First-principles data

Calculations on PbEuZr2O6 (Imm2) with DFT-r2SCAN yield a magnetisation of 0.58 T.
Calculations on SrLa$_2$RhO$_6$ (P2$_1$/c, monoclinic) with DFT-r2SCAN yield a bulk modulus of 138 GPa.
Calculations on Mn3FeTe6 (R3) with DFT-r2SCAN yield a states at Fermi level with spin-orbit coupling of 0.41 per eV per atom.
With r2SCAN+rVV10, we obtain for Fe$_3$GeTe$_2$ (FGT) (P6$_3$/mmc, hexagonal) a states at the Fermi level of 0.38 per eV per atom.